Calculations on K3GaP2 (C2/c) with optB88-vdW yield a mean electron mass of 0.33 electron masses.
Calculations on B6P5N (P31m) with PBE yield a mean electron mass of 0.34 electron masses.
With PBE+D3, we obtain for Br4MgZn (P2/m) a mean electron mass of 0.35 electron masses.
Calculations on YScN2 (P4/mmm) with r2SCAN+rVV10 (remark: doubtful) yield a mean electron mass of 0.23 electron masses.
Calculations on ScSbSe2Te (R3m) with LDA yield a mean electron mass of 0.49 electron masses.
Calculations on Al4N5Y (I4/m) with LDA yield a mean electron mass of 0.38 electron masses.
With PBE, we obtain for Pb4SnS4Se (I4mm) a mean electron mass of 0.28 electron masses.
With PBEsol, we obtain for Ba4I7Cl (Pm) a mean electron mass of 0.56 electron masses.
With PBEsol, we obtain for Ga4AlPAs4 (I-4m2) a mean electron mass of 0.06 electron masses.
With PBEsol, we obtain for BiLi4Nb2O12Ta (C2) a mean electron mass of 0.62 electron masses.
Calculations on Cd2MgS3 (Cm) with PBEsol (remark: doubtful: it relaxed to a cell whose proportions differ from the given one's by over 8%) yield a mean electron mass of 0.18 electron masses.
With LDA, we obtain for Cd2Mg5Te10Zn3 (Pm) a mean electron mass of 0.11 electron masses.
With PBE+D3(BJ), we obtain for CaO6PbSnSr (Cm) a mean electron mass of 0.38 electron masses.
With PBE+D3, we obtain for Br2Cd3Cl2F2 (Fmmm) a mean electron mass of 0.30 electron masses.
With PBE+D3(BJ), we obtain for an isolated sheet of AsPSi2 (Cm) (1L) a mean electron mass of 0.26 electron masses.
Calculations on Al5P4As (R3m) with r2SCAN yield a mean electron mass of 0.33 electron masses.